Calculated properties

## 2H-SiC in P63mc, started as wurtzite
DFT (PBEsol) results
energy relative to the P63mc (form 1) structure: 3.38 meV/atom

## hexagonal zinc sulfide, started as wurtzite
PET-OMat-S (machine-learned potential) results
energy relative to the P63mc (form 1) structure: 1.29 meV/atom

## ZrC in R3m
MACE-MPA-0 (machine-learned potential) results
energy relative to the P63mc (form 1) structure: 13.14 meV/atom